Calculated properties

| Crystal | Symmetry | System | Functional | Result |
|---|---|---|---|---|
| TaRh4 | I4/m | - | r2SCAN | density 13.66 g/cm³; cohesive energy 6.35 eV/atom; states at Fermi level 0.904 per eV per atom |
| orthorhombic Zr12Sn3TcO32 | Fmm2 | - | r2SCAN | volume 11.4 Å³/atom |
| tetragonal Co2VF6 | P42/mnm | - | r2SCAN+U | volume 11.9 Å³/atom |
| monoclinic Ac2Mo3S12 | C2/c | - | r2SCAN | net moment 0.00 μB/atom |
| rhombohedral InGaS2 | R3m | - | HSE06 | calculated band gap 2.37 eV |
| tetragonal Zr7RhInAl | P4/mmm | - | r2SCAN | energy of formation -0.37 eV/atom |
| triclinic ZnNi9O10 | P-1 | - | HSE06 | volume 9.2 Å³/atom |
| orthorhombic Al3SbP2 | Cmc21 | (110) slab | r2SCAN+rVV10 | ionization energy 5.73 eV |